With hybrid DFT (HSE06), we obtain for a Cs substitutional on Rb (Cs_Rb) in rhombohedral RbNa2Au3Bi2 (R-3m, No. 166) (1 of 4 replaced) (remark: doubtful: it includes the strain energy of another functional's geometry) a substitution energy of 0.1 eV.

With DFT (r2SCAN), we obtain for a Zr substitutional on Y (Zr_Y) in orthorhombic YPtSi (Pnma, No. 62) (1 of 8 replaced) a substitution energy of 0.5 eV.

With DFT (LDA), we obtain for a P substitutional on Si (P_Si) (site 3 of 3) in tetragonal ordered Si0.5Ge0.1Sn0.4 (I-4m2, No. 119) (1 of 15 replaced) (remark: doubtful: it includes the strain energy of another functional's geometry) a substitution energy of 0.2 eV.

Calculations on Au substituting for Ag in AgAs2 (P21/c) (1 in 8) with r2SCAN+SOC yield a substitution energy of 0.1 eV.

Calculations on a N substitutional on B (N_B) in hexagonal YRh3B2 (P6/mmm, No. 191) (1 of 12 replaced) with r2SCAN+SOC yield a substitution energy of 2.3 eV.

With DFT (r2SCAN), we obtain for a Pt substitutional on Pd (Pt_Pd) (8-fold site) in tetragonal MgY2Pd3Al4 (P-4m2, No. 115) (1 of 12 replaced) a substitution energy of -0.8 eV.

With DFT-PBEsol, we obtain for a Sb substitutional on Sn (Sb_Sn) in cubic Rh7Sn (Fm-3m, No. 225) (1 of 4 replaced) a substitution energy of 0.2 eV.

Calculations on a Zn substitutional on Al (Zn_Al) in cubic Ni7Al (Fm-3m, No. 225) (1 of 4 replaced) with DFT (r2SCAN) yield a substitution energy of 1.1 eV.